Crystal & System & Functional & Remark & Quadrupole coupling C_Q of ¹¹⁵In [MHz] \\
\hline
amorphous InGaZnO4 of low density (5.53 g/cm³) & In atom (bonded to 5 O at 2.07 to 2.24 Å), defect-free, quenched sample 7 & LAK on r²SCAN geometries & such values missed their lab check, which had only other elements; a learned potential made the glass & 285 \\